Simulation summary

Calculations on triclinic Fe₃O₂(PO₄)(OH) [P1, No. 1] with r2SCAN+U+rVV10 yield a density of 4.03 g/cm³ and an energy above competing phases of 61 meV/atom.
With GGA-PBEsol, we obtain for cubic Li₂CrO₄ [Fd3̄m, No. 227] a density of 3.19 g/cm³. When Li2CrO4 (phenacite structure, R-3) is measured, the density is 2.426 g/cm³.